Computed values

We ran r²SCAN+rVV10 on the band of the antisymmetric Si-C stretch of CH3 bonded to Si (mixed with the rock of CH3 bonded to Si; skeletal bend at Si bonded to two C, N and O; one mode per cell) at the reacting site after the step O-H* + SiMe3(NEt2) → O-SiMe2(NEt2)* + CH4 on α-cristobalite SiO2(101) with 4.9 single silanols per nm² (1.6 nm² cell) (remark: such values missed their lab check in r2SCAN+rVV10; the product may have lower forms) and found that its harmonic wavenumber is 803 cm-1.